Compound; Symmetry; System; Functional; Remark; ΔE_f [eV/atom]
TaWO₄; Cm, monoclinic; atomically thin sheet, layer number N = 1; optB88-vdW; doubtful: it includes the strain energy of another functional's geometry; -2.30
Hf3MnIr2; P4/mmm; -; PET-OMat-S (machine-learned potential); -; -0.73